Calculated properties

* amorphous organosilicate dielectric (SiCOH) with a CH$_2$ bridge fraction of 0.25 (model composition Si$_{32}$C$_{16}$O$_{48}$H$_{32}$), one Cl2 molecule, at the minimum-energy site of one simulation cell, centre 3.21 Å from the closest atom of the guest-free glass, closest contact Cl···O = 2.70 Å: PBE0-D3(BJ) on r²SCAN+rVV10 geometries (remark: not checked against measurements; the glass is a bond-switching model; for the intact gas, which may also react with the glass) solution energy (from the free gas, negative if bound) -0.57 eV
* substitutional Mg (Si site, 2.6 Å deep) in Si-terminated RhSi(011) (MnP prototype), b < a < c setting: rev-vdW-DF2 (remark: this method missed its lab check on pure metals) substitution energy (Mg taken from solid Mg, Si returned to solid Si) 1.21 eV, segregation energy (from the like site 4.2 Å deep, negative if this site is favored) -0.28 eV
* α-quartz SiO$_2$, Si-site Sn next to an O interstitial, charge +1, spin 1/2, about C1 symmetry, nucleus: Si with 4 O at 1.59 to 1.62 Å, 5.17 Å from the atom with the most spin: DD-PBE0 on HSE06 geometries net spin on the atom (in its Voronoi cell) 0.000 electrons
* c-Si, substitutional C dopant next to a substitutional S dopant, charge +1, spin 1/2, about C3v symmetry, nucleus: Si with 1 C at 1.91 Å and 3 Si at 2.37 to 2.41 Å, 1.91 Å from the atom with the most spin, mean of 3 alike: hybrid DFT (HSE06) (remark: sensitive to the k-mesh) net spin on the atom (in its Voronoi cell) 0.003 electrons, net s spin on the atom (in its PAW sphere) -0.004 electrons, net p spin on the atom (in its PAW sphere) -0.013 electrons, net d spin on the atom (in its PAW sphere) 0.011 electrons
* homogeneous gas reaction in which Rh(CH$_2$CHCH$_2$)$_3$ and SiH$_2$Cl$_2$ swap ligands to yield RhH(CH$_2$CHCH$_2$)$_2$ and SiHCl$_2$CH$_2$CHCH$_2$: r²SCAN-D4//ωB97X-D3(BJ) (remark: not checked against measurements) reaction enthalpy at 298 K 9.7 kJ/mol
* *CH$_3$C(CH$_2$)CH$_2$ → *CH$_3$C(CH)CH$_2$ + *H on the Al/Ni-terminated NiAl(110) facet: optB88-vdW//rev-vdW-DF2 (remark: not checked against measurements) reaction energy (each species adsorbed separately) 0.26 eV
* neutral N atom interacting with a neutral Cu atom in vacuum, lowest electronic state found, relative to the separated-atom limit: scalar-relativistic CCSD(T) (remark: not checked against measurements) interaction energy (0.4 Å apart) 816.1 eV, interaction energy (0.45 Å apart) 570.4 eV, interaction energy (0.5 Å apart) 401.6 eV, interaction energy (0.6 Å apart) 209.0 eV, interaction energy (0.7 Å apart) 116.4 eV, interaction energy (0.8 Å apart) 68.12 eV
* gas-phase reaction TeCl2 + H2O → TeCl(OH) + HCl: CCSD(T)//PBE0-D3(BJ) (remark: not checked against measurements; the barrier from the reactants' complex may be much higher) activation enthalpy at 298 K (one step, from separated reactants) 57.3 kJ/mol
* gas-phase reaction MoOF4 + SiH(NH2)3 → MoH(O)F3 + SiF(NH2)3, second reactant: a molecular model of a hydride on nitride; surface modeled: silicon nitride: transition-state theory with Eckart tunneling on r²SCAN-D4//ωB97X-D3(BJ) (remark: not checked against measurements; another of the model's groups binds in the highest saddle, which may lie too low) log10 of the rate constant in cm³ molecule⁻¹ s⁻¹ (100 °C, high-pressure limit) -18.5, log10 of the rate constant in cm³ molecule⁻¹ s⁻¹ (200 °C, high-pressure limit) -18.0, log10 of the rate constant in cm³ molecule⁻¹ s⁻¹ (300 °C, high-pressure limit) -17.7, log10 of the rate constant in cm³ molecule⁻¹ s⁻¹ (400 °C, high-pressure limit) -17.5
* a-WO$_3$ with 4.1 OH/nm² (W native oxide model), reaction Hf(NO3)4 → Hf(NO3)3* + NO3*, 1.46 nm² slab cell, gas phase at 10 Pa: transition-state theory on optB88-vdW//r²SCAN+rVV10 (remark: r2SCAN+rVV10 missed its lab check on sticking probabilities; one patch of a glass that a learned potential made; the product can fall back, so it assumes a further step that takes 1 s; the saddle covers only part of the step; with estimated vibrations) log10 of the net rate per site in s⁻¹, ignoring competing reactions (150 °C) -1.0, log10 of the net rate per site in s⁻¹, ignoring competing reactions (250 °C) -2.4, log10 of the net rate per site in s⁻¹, ignoring competing reactions (350 °C) -4.3, log10 of the net rate per site in s⁻¹, ignoring competing reactions (450 °C) -5.7
* Ir(111), with a quarter layer of O in fcc hollows (2×2), C atom (bonded to H, C and N, and to Ir of the surface) of intact adsorbed pyrrole, coverage 0.98 per nm²: PBEsol ΔSCF on r²SCAN+rVV10 geometries (remark: its lab check passed, but had no case like this; a bond of the surface opens) core-level C 1s binding energy (from the Fermi level, calibrated to one measured line) 285.20 eV
* amorphous InGaZnO4, O atom (of those within 4 Å) whose 1s level changes most at an O vacancy (charge 0): r²SCAN with a full core hole (remark: such values missed their lab check; a learned potential made the glass; some sites may ionize in a larger cell; some sites include a lasting rearrangement of the glass) onset of the O K-edge absorption (where the cross-section reaches 0.25 Mb, with 1 eV broadening, calibrated to ZnO's measured peak, mean over the 6 sites where it's bonded to 2 In and 1 Ga) 531.55 eV, onset of the O K-edge absorption (where the cross-section reaches 0.25 Mb, with 1 eV broadening, calibrated to ZnO's measured peak, mean over the 8 sites where it's bonded to 2 In, 1 Ga and 1 Zn) 531.72 eV, onset of the O K-edge absorption (where the cross-section reaches 0.25 Mb, with 1 eV broadening, calibrated to ZnO's measured peak, mean over the 3 sites where it's bonded to 2 In and 2 Zn) 531.54 eV, onset of the O K-edge absorption (where the cross-section reaches 0.25 Mb, with 1 eV broadening, calibrated to ZnO's measured peak, mean over the 3 sites where it's bonded to 3 In and 1 Ga) 531.53 eV, onset of the O K-edge absorption (where the cross-section reaches 0.25 Mb, with 1 eV broadening, calibrated to ZnO's measured peak, mean over the 4 sites where it's bonded to 1 In and 2 Ga) 531.66 eV, onset of the O K-edge absorption (where the cross-section reaches 0.25 Mb, with 1 eV broadening, calibrated to ZnO's measured peak, mean over the 7 sites where it's bonded to 1 In, 1 Ga and 1 Zn) 531.62 eV
* Ti$_2$Ag (#139), r2SCAN-relaxed structure: r²SCAN + SOC + Boltzmann transport with a constant mean free path (remark: not checked against measurements) transverse orbital magnetoresistance Δρ/ρ (averaged over three axes, with field times mean free path at 100 T nm) 0.29 %, transverse orbital magnetoresistance Δρ/ρ (averaged over three axes, with field times mean free path at 1000 T nm) 15 %, longitudinal orbital magnetoresistance Δρ/ρ (averaged over three axes, with field times mean free path at 100 T nm) 0.21 %, longitudinal orbital magnetoresistance Δρ/ρ (averaged over three axes, with field times mean free path at 1000 T nm) 11 %
* free-standing (01-11) film of 6 cation layers cut from hexagonal (P-3m1) La2O3, indices based on a 3.9 × 3.9 × 6.1 Å unit cell, -2% in-plane biaxial strain, no adsorbates: PBEsol on r²SCAN+rVV10 geometries (remark: not checked against measurements) surface energy (mean of both faces, relative to the equally strained crystal) 0.7 J/m2, energy relative to the bulk hexagonal (P-3m1) phase without strain 192.9 meV per cation, energy of the equally strained crystal that it was cut from relative to the bulk hexagonal (P-3m1) phase without strain 4.5 meV per cation, magnitude of the difference between its faces' vacuum levels 0.00 eV
* polar orthorhombic (Pca21) HfO2, (011) film at +3% biaxial strain, uniform polarization reversal through the tetragonal structure: HSE06 on r²SCAN+rVV10 geometries (remark: not checked against measurements; the tetragonal structure is distorted) switching barrier 57.6 meV per formula unit
* gas-phase dissociation Zr(OiPr) → Zr + OiPr: CCSD(T)//ωB97X-D3(BJ) (remark: not checked against measurements; an atom's spin-orbit lowering may be too small) bond dissociation energy at 0 K 5.06 eV
* rutile TiO$_2$ with 2 Ti replaced by Al and 1 oxygen vacancy in a supercell of 8 formula units, lowest arrangement found, (101) film at 0% biaxial strain, space group Cm, the ideal rutile cell's axes: DFT (PBEsol) (remark: not checked against measurements; undoped rutile TiO2 comes out much too soft; includes local shifts around the defects) mean polar displacement of Ti along a 0.043 Å, mean polar displacement of Ti along b 0.043 Å, mean polar displacement of Ti along c 0.045 Å, ionic polarization from formal charges 13.7 μC/cm²
* I-loss channel forming SiF⁻ in DEA to gaseous SiFI: r²SCAN-D4//ωB97X-D3(BJ) (remark: not checked against measurements) thermochemical threshold energy at 0 K 2.11 eV
* the reaction SiF* → F* + Si* on Ru/Si-terminated CsCl-type RuSi(110): harmonic transition-state theory on RPBE//rev-vdW-DF2 log10 of the forward rate constant in s⁻¹ (200 °C) 0.3, log10 of the forward rate constant in s⁻¹ (300 °C) 2.4, log10 of the forward rate constant in s⁻¹ (400 °C) 3.9, log10 of the backward rate constant in s⁻¹ (300 °C, per site at unit coverages) 10.8
* the gas-phase dissociation MoCpF2⁺ → MoF2 + Cp⁺: ωB97M-V//ωB97X-D3(BJ) (remark: not checked against measurements; a ground state's spin is unsure) dissociation energy at 0 K 4.80 eV
* diffusion of the Sc vacancy along the Σ3 (112)[1-10] symmetric tilt grain boundary in L12 Al3Sc: RPBE (remark: not checked against measurements) migration barrier (along [1-10]) 1.28 eV, migration barrier (along [11-1]) 2.46 eV, migration barrier in the easiest direction minus the bulk's -1.95 eV, migration barrier in the easiest direction minus the bulk's, plus the segregation energy -2.24 eV
* adsorbed CHCHCHCC on Al-terminated RuAl(100): r²SCAN+rVV10//rev-vdW-DF2 (remark: the same calculation in rev-vdW-DF2 missed its lab check) formation energy (against CH4(g) and H2(g)) 7.90 eV
* the first transition state in the aqueous cleavage of the Si-O bond of Si(CH2Cl)(OH)2-OSiH3 (a cluster model of a low-k film or a silane's monolayer) by F⁻, 3 further explicit waters, etchant at 1 mol/L, associative path; at this point: Si-F forms: B3LYP-D4/C-PCM Si-O distance (bond to the leaving group) 1.675 Å, magnitude of the imaginary frequency 111 cm-1, Si-F distance (forming bond) 2.201 Å, angle between the forming bond and the bond to the leaving group 177 degrees
* Cl at the symmetric (10$\bar{1}$2)[1$\bar{2}$10] tilt GB in Ru (hcp), 1.46 at/nm² of solute: DFT (PBEsol) (remark: the same calculation in r2SCAN missed its lab check) segregation energy from its most stable site in bulk Ru (negative if bound) (most stable site) -1.09 eV